Simulation summary

rev-vdW-DF2 gives CO_ad → C_ad + O_ad on the (10-11) surface of Ru (remark: this method missed its lab check) a forward barrier E_a,fwd, referenced to the adsorbed reactant of 1.51 eV and a TS energy vs. gas-phase reactant of -0.68 eV.
rev-vdW-DF2 gives the dissociation of adsorbed CH2CCHC into adsorbed CHCCHC and H on Rh(111) (remark: this method missed its lab check) a forward barrier E_a,fwd, referenced to the adsorbed reactant of 0.73 eV.